According to r2SCAN, a slab model of the (101̄0) surface of Y₃Ni₂CuAl₃ (roughly 12 angstroms thick, using the ordered phase's crystallographic axes, outermost yttrium atoms replaced by lanthanum) has a vacuum work function of 2.45 eV.